Computed values

Ti3MnN (Cmcm) by r2SCAN meta-GGA -> bulk modulus 132 GPa